{"compound": "intermetallic Ta3Nb4Co6", "space_group": "R-3m", "method": "HISS", "computed electronic band gap [eV]": 0.0}
{"compound": "ZrCoNiZn", "space_group": "F-43m", "system": "(110) surface, 4.2 Å film", "method": "hybrid DFT (HSE06)", "computed electronic band gap [eV]": 0.0}
{"compound": "hafnium nickel boride HfNi2B2", "space_group": "I4/mmm", "system": "(100)-oriented surface, 5.1 Å film", "method": "hybrid DFT (HSE06)", "computed electronic band gap [eV]": 0.0}
{"compound": "intermetallic CaMg6Zn6", "space_group": "P6/mmm", "system": "(10-11)-oriented surface, 8.4 Å film", "method": "GAM", "computed electronic band gap [eV]": 0.0}
{"compound": "Pd3Ge4", "space_group": "R-3m", "system": "(11-20) surface, 5.9 Å film", "method": "hybrid DFT (HSE06)", "computed electronic band gap [eV]": 0.0}
{"compound": "intermetallic SrPtAl2", "space_group": "R-3m", "method": "DFT-LDA", "computed electronic band gap [eV]": 0.0}
{"compound": "ordered CsCaAs0.5Sb0.5", "space_group": "P4mm", "method": "r²SCAN-L", "computed electronic band gap [eV]": 1.9}
{"compound": "LiBC", "space_group": "P63/mmc", "system": "(11-20) surface, 4.1 Å film", "method": "HSE06@PBE", "computed electronic band gap [eV]": 0.9}
{"compound": "Ta3Mo", "space_group": "Imma", "method": "OFR2", "computed electronic band gap [eV]": 0.0}
{"compound": "intermetallic Y3Ir2AgIn3", "space_group": "P-62m", "system": "(10-10)-oriented surface, 19.7 Å film", "method": "DFT (PBEsol)", "computed electronic band gap [eV]": 0.0}
{"compound": "α-Rb2Te", "space_group": "Pnma", "system": "(010) surface, 11.0 Å film", "method": "vdW-DF3-opt2", "computed electronic band gap [eV]": 1.3, "measured": "bulk Rb2Te (phase not stated): band gap = 3.3 eV"}
{"compound": "intermetallic Cr5Mn", "system": "thin (100)-oriented layer, about 13 Å thick ({100} on the underlying cubic axes)", "method": "DFT-LDA", "computed electronic band gap [eV]": 0.0}
{"compound": "sodium nickel oxide NaNiO2", "space_group": "Pmmn", "system": "(100)-oriented surface, 5.6 Å film", "method": "HSE12", "computed electronic band gap [eV]": 2.3}
{"compound": "intermetallic LaIrAl3", "system": "thin (100)-oriented layer, about 9 Å thick, with In for the outermost Al", "method": "hybrid DFT (HSE06)", "computed electronic band gap [eV]": 0.0}
{"compound": "yttrium copper oxide YCuO3", "space_group": "Pnma", "method": "HSE12", "computed electronic band gap [eV]": 2.2}
{"compound": "InBi3Te4", "space_group": "I4/mmm", "system": "(100) surface, 9.6 Å film", "method": "DFT (r2SCAN)", "computed electronic band gap [eV]": 0.0}
{"compound": "dhcp FeH", "space_group": "P6_3/mmc", "system": "(11-20)-oriented surface, 3.9 Å film", "method": "hybrid DFT (HSE06)", "computed electronic band gap [eV]": 0.0}
{"compound": "yttrium scandium indium nitride Y3Sc2InN6", "space_group": "C2/m", "system": "(100)-oriented surface, 5.0 Å film", "method": "HSE12", "computed electronic band gap [eV]": 0.4}
{"compound": "ordered CuAl0.5In0.5O2", "space_group": "P2/m", "method": "hybrid DFT (HSE06)", "computed electronic band gap [eV]": 2.5}
{"compound": "ordered Cd0.75Zn0.25Te", "space_group": "Cm", "method": "GW (G0W0@HSE06)", "computed electronic band gap [eV]": 2.0}
{"compound": "RbLi2AcBiSb", "space_group": "C2/m", "method": "DD-r²SCANH", "computed electronic band gap [eV]": 1.5}
{"compound": "intermetallic MgZrNi2", "space_group": "Amm2", "method": "TASK", "computed electronic band gap [eV]": 0.0}
{"compound": "MgCN2", "space_group": "P6_3/mmc", "system": "(11-20)-oriented surface, 4.9 Å film", "method": "hybrid DFT (HSE06)", "computed electronic band gap [eV]": 3.9}
{"compound": "InTaO4", "space_group": "Cmmm", "system": "(100) surface, 16.9 Å film", "method": "hybrid DFT (HSE06)", "computed electronic band gap [eV]": 2.0}
{"compound": "Al4PAsSb2", "space_group": "P3m1", "system": "(11-20) surface, 8.3 Å film", "method": "hybrid DFT (HSE06)", "computed electronic band gap [eV]": 1.8}
{"compound": "chromium phosphide CrP2", "space_group": "C2/m", "system": "(100)-oriented surface, 14.1 Å film", "method": "DFT (PBEsol)", "computed electronic band gap [eV]": 0.0}
{"compound": "titanium niobium germanide Ti2NbGe6", "space_group": "C222", "system": "(001)-oriented surface, 13.5 Å film", "method": "r²SCAN+D3(BJ)", "computed electronic band gap [eV]": 0.0}
{"compound": "Zr2Pt2Ga", "space_group": "C2/c", "method": "HSEsol", "computed electronic band gap [eV]": 0.0}
{"compound": "ordered In0.75Ga0.25P0.25As0.75", "space_group": "Cm", "system": "(010)-oriented surface, 8.4 Å film", "method": "hybrid DFT (HSE06)", "computed electronic band gap [eV]": 1.7}
{"compound": "intermetallic CoAu2AgIn", "space_group": "P3m1", "system": "(11-20)-oriented surface, 4.3 Å film", "method": "HISS", "computed electronic band gap [eV]": 0.0}
{"compound": "beryllium zinc telluride BeZnTe2", "space_group": "Cm", "method": "hybrid DFT (HSE06)", "computed electronic band gap [eV]": 2.7}
{"compound": "Ga2SiSe", "space_group": "I-42d", "method": "optPBE-vdW", "computed electronic band gap [eV]": 0.9}